Computed values

| compound | symmetry | system | functional | result |
|---|---|---|---|---|
| BiSb₃Se₂Te₄ | - | 2D slab | GGA-PBEsol | ionization energy 5.03 eV |
| Hf₃S₄Se₂ | P3m1, trigonal | - | PET-MAD-S 1.6+D3(BJ) (machine-learned potential) | shear modulus (VRH average) 19.36 GPa; VRH Young's modulus 48.35 GPa; relative energy taking the P3̄m1 atomic ordering with 17% unlike-species pairs as zero -0.681 meV/atom |
| rhombohedral lanthanum aluminate | - | +3% biaxial strain in the (0001) plane | LDA | strain component in the direction normal to (0001) -1.379 % |
| AgFeNiAl | F4̄3m, cubic | - | GGA-PBE | average Fermi velocity 3.683 10⁵ m/s; maximum local spin moment 2.920 μB |